Q: What does r²SCAN give for LiMg2Au in P63/mmc?
A: The α_sol (flat surface) is 30 %, the Q_LSP (−ε′/ε″) at 633 nm is 0.44, the reflectance R at λ = 633 nm is 59 %, the daylight transmittance at a film thickness of 10 nm is 29 %, the difference in %R between polarizations (λ = 633 nm) is 13 points and the principal plasma energy ratio ħω_p,mid/ħω_p,max is 0.88.

Q: What does r²SCAN give for YPd2In in Fm-3m?
A: The r2SCAN resistivity of a square wire of width 8 nm at 300 K is 32.2 μΩ·cm.